{"formula": "pseudomorphic Cu overlayer on clean MgO(100)", "case": "2 ML film", "xc": "r2SCAN+rVV10", "E_vac − EF [eV]": 3.77, "d_min(first layer–O_sub) [Å]": 2.09, "average Bader charge of the first-layer atoms [e]": -0.02, "abs(μ_spin) per atom (Hirshfeld, top layer) [μB]": 0.00, "d-band center (εd) of the topmost layer relative to EF [eV]": -2.46}
{"formula": "reaction NbBr5(g) + 7 SiH4(g) → NbSi2(s) + 5 SiH3Br(g) + 13/2 H2(g)", "xc": "ωB97M-V with measured sublimation enthalpies and rev-vdW-DF2's formation energy of the solid", "remark": "this method missed its lab check", "ΔH(298 K) of reaction [eV]": -3.49}